Computed values

Compound	Symmetry	System	Theory	Remark	Heat of solution ΔH_sol from the pure element [eV]
Sc3Mg2In	P-3m1, no. 164	Al at infinite dilution	r²SCAN	it replaces In; with a chemical potential of -1.24 eV for the replaced atom	-0.95
HfMn6Ge6	P6/mmm, no. 191	As at infinite dilution	r²SCAN	it replaces Ge; with a chemical potential of 0.0 eV for the replaced atom	-0.16
Zr6Co16Si7 G phase	-	La at infinite dilution	r²SCAN	it replaces Zr; with a chemical potential of -1.74 eV for the replaced atom	0.52
rock-salt TaC	Fm-3m	dilute Sb solute	r²SCAN	it replaces Ta; with a chemical potential of -1.38 eV for the replaced atom	4.73
NbPd2	Immm	dilute Al solute	r²SCAN	it replaces Pd; with a chemical potential of -0.63 eV for the replaced atom	-0.93
chi-WCo3	-	Hf at infinite dilution	r²SCAN	it replaces W; with a chemical potential of 0.0 eV for the replaced atom	-0.63
CsCl-type RuSi	Pm-3m	dilute Pt solute	r²SCAN	it replaces Ru; with a chemical potential of -0.78 eV for the replaced atom	0.81
PtTe	R-3m	dilute Si solute	r2SCAN+rVV10	it replaces Te; with a chemical potential of -0.73 eV for the replaced atom	-0.63
GdFeO3-type SRO	-	W at infinite dilution	r²SCAN	it replaces Ru; with a chemical potential of -1.27 eV for the replaced atom	-5.75
Eu2Mn5Al12	R-3m, no. 166	Ru at infinite dilution	r²SCAN	it replaces Mn; with a chemical potential of -0.49 eV for the replaced atom	-1.78
SrPdIn4	Cmcm, no. 63	Si at infinite dilution	r²SCAN	it replaces In; with a chemical potential of -0.16 eV for the replaced atom	0.39
Ti2GeSi3	C222_1, no. 20	S at infinite dilution	r²SCAN	it replaces Ge; with a chemical potential of 0.0 eV for the replaced atom	-0.49